DFT results

We ran r2SCAN ΔSCF on r2SCAN+rVV10 geometries on a surface Ge atom (bonded to 3 Ge, and to Ru of the adsorbate; 0.5 Å below the adsorbate-free surface's top heavy atom; one of 2 alike) beside intact adsorbed Ru(EtCp)2 on bare Ge(100), with buckled dimers (p(2×2)) (coverage 0.78 per nm²) (remark: its lab check passed, but had no case like this; partly dissociated, with a bond stretched by over 18%; a 3p hole stands in for the 3d one) and found that its core-level Ge 3d5/2 binding energy (from the vacuum level of the adsorbate-free surface, calibrated to one measured line) is 33.69 eV, its core-level Ge 3d5/2 binding-energy shift (relative to the substrate's own line) is -0.11 eV, its initial-state part of the Ge 3d5/2 shift (relative to the substrate's own line) is 0.07 eV and its final-state (screening) part of the Ge 3d5/2 shift (relative to the substrate's own line) is -0.18 eV.